DFT results

corundum (alumina), substitutional magnesium on the aluminum site neighboring substitutional germanium on the aluminum site, charge +1, spin 1/2, about C1 symmetry, nucleus: O with 3 Al at 1.85 to 2.22 Å and 1 Mg at 2.01 Å, with the most spin | HSE06 (remark: HSE06, which gave the structure, may spread the hole too far) | net p spin on the atom (in its PAW sphere): 0.564 electrons
m-zirconia, substitutional bismuth on the zirconium site, charge 0, spin 1/2, about C1 symmetry, nucleus: O with 3 Zr at 2.16 to 2.24 Å and 1 Bi at 2.27 Å, 2.27 Å from the atom with the most spin | HSE06 (remark: this charge is never the stable one) | net p spin on the atom (in its PAW sphere): 0.118 electrons
m-hafnium oxide, substitutional iridium on the hafnium site, charge 0, spin 1/2, about C1 symmetry, nucleus: O with 1 Ir at 1.94 Å and 2 Hf at 2.06 to 2.16 Å, 1.94 Å from the atom with the most spin | HSE06 | net p spin on the atom (in its PAW sphere): 0.053 electrons
aluminum nitride, substitutional titanium on the aluminum site neighboring substitutional lithium on the aluminum site, charge -2, spin 1/2, about Cs symmetry, nucleus: N with 3 Al at 1.86 to 1.87 Å and 1 Ti at 2.16 Å, 2.16 Å from the atom with the most spin | HSE06 | net p spin on the atom (in its PAW sphere): 0.001 electrons
HZO (Pc, #7), substitutional tungsten on the hafnium site neighboring substitutional nitrogen on the oxygen site, polar orthorhombic phase, Hf and Zr in alternate (001) planes, charge 0, spin 1/2, on the O site with 2 Hf and 1 Zr at a mean 2.11 Å, about C1 symmetry, nucleus: N with 1 W at 1.77 Å, 1 Hf at 2.26 Å and 1 Zr at 2.33 Å, part of the defect, 1.77 Å from the atom with the most spin | HSE06 | net p spin on the atom (in its PAW sphere): -0.044 electrons